Simulation summary

r²SCAN predicts that ZrFe4Si2 (space group Pnnm) (elements: metals) has a minimum site-exchange energy of two unlike atoms of 1.75 eV.

r²SCAN predicts that LaMg2P2 (space group P-3m1) has a minimum site-exchange energy of two unlike atoms of 3.03 eV.